Computed values

At the PBEsol level, randomly distributed Ru vacancies in RuAl (Pm-3m, cubic) (11.8 per 100 lattice sites, or 24% of the Ru sites) shows a density of 6.71 g/cm³ and a volume change from the perfect crystal with as many sites (uncertain by 0.5 points or more) of -2.2 %.
According to r2SCAN+rVV10, tetragonal (P42/nmc) ZrO2 with Y on 12.5% of the cation sites and F on 6.25% of the anion sites (stress-free, one quasi-random Zr28Y4O60F4 cell) (remark: the tetragonal cell is distorted, and is tetragonal only on average) has a density of 5.956 g/cm³ and an effective polar phonon frequency of 207 cm-1.
At the r2SCAN+rVV10 level, monoclinic (P21/c) Hf0.5Zr0.5O2 with Y on 12.5% of the cation sites and compensating vacancies on 3.12% of the O sites (clamped to the polar phase's (001) plane at 0% biaxial strain, in its own lowest orientation, one quasi-random Hf14Zr14Y4O62 cell) shows a density of 7.583 g/cm³ and an effective polar phonon frequency of 341 cm-1.
According to r2SCAN+rVV10, polar orthorhombic (Pca21) Hf0.5Zr0.5O2 with La on 6.25% of the cation sites and compensating vacancies on 1.56% of the O sites ((111) film at +1% biaxial strain, one quasi-random Hf15Zr15La2O63 cell) has a density of 8.006 g/cm³ and an effective polar phonon frequency of 284 cm-1.
According to r2SCAN+rVV10, Ge-doped monoclinic ZrO2 (P21/c) with 6.25% of cation sites substituted (clamped to the polar phase's (001) plane at -3% biaxial strain, in its own lowest orientation, one quasi-random Zr30Ge2O64 cell) has a density of 6.000 g/cm³ and an effective polar phonon frequency of 365 cm-1.
At the r2SCAN+rVV10 level, the tetragonal polymorph of ZrO2 (P42/nmc) with 6.25% of its cation sites taken by Ba and 6.25% by W (stress-free, one quasi-random Zr28Ba2W2O64 cell) (remark: the tetragonal cell is distorted, and is tetragonal only on average) shows a density of 6.288 g/cm³ and an effective polar phonon frequency of 225 cm-1.
According to r2SCAN+rVV10, the tetragonal (P42/nmc) phase of ZrO2 doped with Ba on 6.25% of cation sites, with 3.12% of the O sites vacant for charge compensation (clamped to the polar phase's (111) plane at +2% biaxial strain, in its own lowest orientation, one quasi-random Zr30Ba2O62 cell) (remark: the tetragonal cell is distorted, and is tetragonal only on average) has a density of 5.938 g/cm³ and an effective polar phonon frequency of 195 cm-1.
According to r2SCAN+rVV10, Sn-substituted Hf0.5Zr0.5O2 with the tetragonal P42/nmc structure and an Sn cation fraction of 37.5% (stress-free, one quasi-random Sn12Hf10Zr10O64 cell) (remark: the tetragonal cell is distorted, and is tetragonal only on average) has a density of 7.789 g/cm³.
At the PBEsol level, randomly distributed C vacancies in TiC (Fm-3m, cubic) (12.0 per 100 lattice sites, or 24% of the C sites) shows a density of 4.78 g/cm³ and a volume change from the perfect crystal with as many sites (uncertain by 0.5 points or more) of -0.1 %.
At the r2SCAN+rVV10 level, Si3N4 glass (over 5 cells of 112 atoms) (remark: a learned potential made the glass) shows a density of 3.08 g/cm³.
According to r2SCAN+rVV10, the tetragonal (P42/nmc) phase of ZrO2 doped with Mg on 3.12% of cation sites, with 1.56% of the O sites vacant for charge compensation (clamped to the polar phase's (111) plane at +1% biaxial strain, in its own lowest orientation, one quasi-random Zr31MgO63 cell) has a density of 5.918 g/cm³ and an effective polar phonon frequency of 201 cm-1.
At the PBEsol level, amorphous Ru80O20 (melt-quenched) (remark: a learned potential made the glass) shows a density of 10.9 g/cm³.
At the PBEsol level, randomly placed Al atoms on W sites in W (Im-3m) (6.0 per 100 lattice sites) shows a density of 18.7 g/cm³ and a volume change from the perfect crystal with as many sites (uncertain by 0.5 points or more) of -0.5 %.
At the r2SCAN+rVV10 level, lanthanum and niobium co-doped HfO2, monoclinic P21/c polymorph, 12.5% and 12.5% of cation sites respectively (stress-free, one quasi-random Hf24La4Nb4O64 cell) shows a density of 9.037 g/cm³ and an effective polar phonon frequency of 306 cm-1.
At the rev-vdW-DF2 level, solid Cu2(iPr-amd)2 (molecular crystal, space group C2/c, 4 formula units per primitive cell) shows a density of 1.414 g/cm³, a lattice constant along the unique axis of 11.080 Å and a lowest optical phonon wavenumber at Γ of 21 cm-1.
According to r2SCAN+rVV10, wurtzite AlN alloyed with In and Y at 16.7% and 16.7% of the cation sites, respectively (stress-free, one quasi-random Al32In8Y8N48 cell) has a density of 4.488 g/cm³, an effective polar phonon frequency (perpendicular to c) of 562 cm-1 and an effective polar phonon frequency (along c) of 500 cm-1.
According to r2SCAN+rVV10, wurtzite-type Al0.75Sc0.25N with boron substituted on 8.33% of the cation sites ((0001) film at +1% biaxial strain, one quasi-random Al32Sc12B4N48 cell) has a density of 3.291 g/cm³, an effective polar phonon frequency (perpendicular to c) of 598 cm-1 and an effective polar phonon frequency (along c) of 515 cm-1.
According to r2SCAN+rVV10, wurtzite GaN alloyed with Zn and Ti at 8.33% and 8.33% of the cation sites, respectively ((0001) film at 0% biaxial strain, one quasi-random Ga40Zn4Ti4N48 cell) has a density of 5.919 g/cm³, an effective polar phonon frequency (perpendicular to c) of 542 cm-1 and an effective polar phonon frequency (along c) of 504 cm-1.
According to r2SCAN+rVV10, o-HfO2 (Pca2₁, polar) ((011) film at +2% biaxial strain) has a density of 10.307 g/cm³ and an effective polar phonon frequency of 289 cm-1.
At the r2SCAN+rVV10 level, the tetragonal (P42/nmc) phase of HfO2 doped with Sr on 3.12% of cation sites, with 1.56% of the O sites vacant for charge compensation (clamped to the polar phase's (111) plane at +2% biaxial strain, in its own lowest orientation, one quasi-random Hf31SrO63 cell) (remark: the tetragonal cell is distorted, and is tetragonal only on average) shows a density of 10.185 g/cm³ and an effective polar phonon frequency of 248 cm-1.
At the r2SCAN+rVV10 level, o-ZrO2 (Pca2₁, polar) ((111) film at +2% biaxial strain) shows a density of 5.901 g/cm³ and an effective polar phonon frequency of 285 cm-1.
According to PBEsol, randomly distributed Fe_Si substitutional defects in FeSi2 (P4/mmm, tetragonal) (6.2 per 100 lattice sites, or 9% of the Si sites, begun with parallel moments) has a density of 5.34 g/cm³ and a volume change from the perfect crystal with as many sites (uncertain by 0.5 points or more) of -0.5 %.
According to r2SCAN+rVV10, the tetragonal (P42/nmc) phase of ZrO2 doped with Al on 6.25% of cation sites, with 1.56% of the O sites vacant for charge compensation (clamped to the polar phase's (111) plane at -3% biaxial strain, in its own lowest orientation, one quasi-random Zr30Al2O63 cell) (remark: the tetragonal cell is distorted, and is tetragonal only on average) has a density of 5.929 g/cm³ and an effective polar phonon frequency of 242 cm-1.
According to r2SCAN+rVV10, the polar Pca2₁ phase of Hf0.5Zr0.5O2 with 6.25 cat.% Sn ((111) film at 0% biaxial strain, one quasi-random Hf15Zr15Sn2O64 cell) has a density of 8.223 g/cm³ and an effective polar phonon frequency of 308 cm-1.
At the PBEsol level, randomly distributed Cl_C substitutional defects in WC (P-6m2, hexagonal) (5.9 per 100 lattice sites, or 12% of the C sites) shows a density of 15.4 g/cm³ and a volume change from the perfect crystal with as many sites (uncertain by 0.5 points or more) of 4.3 %.
At the r2SCAN+rVV10 level, polar orthorhombic (Pca21) Hf0.5Zr0.5O2 with Ga on 6.25% of the cation sites and compensating vacancies on 1.56% of the O sites ((001) film at -3% biaxial strain, one quasi-random Hf15Zr15Ga2O63 cell) shows a density of 8.423 g/cm³ and an effective polar phonon frequency of 314 cm-1.
According to r2SCAN+rVV10, the tetragonal (P42/nmc) phase of ZrO2 doped with Li on 6.25% of cation sites, with 4.69% of the O sites vacant for charge compensation (stress-free, one quasi-random Zr30Li2O61 cell) has a density of 5.800 g/cm³ and an effective polar phonon frequency of 235 cm-1.
According to rev-vdW-DF2, solid Zr(C11H23N2)(C5Me5)(Me)2 (C11H23N2 has SMILES CCN=C([N-]C(C)(C)C)C(C)(C)C) (molecular crystal, space group P21/c, 4 formula units per primitive cell, an ordered model of a disordered crystal) has a density of 1.236 g/cm³ and a lattice constant along the unique axis of 9.963 Å.
At the rev-vdW-DF2 level, solid Ga2(NMe2)4(Me)2 (molecular crystal, space group P21/c, 4 formula units per primitive cell, an ordered model of a disordered crystal) shows a density of 1.434 g/cm³, a lattice constant along the unique axis of 15.182 Å and a lowest optical phonon wavenumber at Γ of 21 cm-1.
At the r2SCAN+rVV10 level, wz-ZnO with Ga and compensating vacancies on 4.17% and 2.08% of the cation lattice sites, respectively (stress-free, one quasi-random Zn45Ga2O48 cell) shows a density of 5.697 g/cm³, an effective polar phonon frequency (perpendicular to c) of 400 cm-1 and an effective polar phonon frequency (along c) of 357 cm-1.
According to r2SCAN+rVV10, polar orthorhombic (Pca21) Hf0.5Zr0.5O2 with Ga on 6.25% of the cation sites and F on 3.12% of the anion sites (stress-free, one quasi-random Hf15Zr15Ga2O62F2 cell) has a density of 8.092 g/cm³ and an effective polar phonon frequency of 302 cm-1.
At the r2SCAN+rVV10 level, o-Hf0.5Zr0.5O2 (Pca2₁, polar) ((011) film at -2% biaxial strain, one quasi-random Hf16Zr16O64 cell) shows a density of 8.451 g/cm³ and an effective polar phonon frequency of 323 cm-1.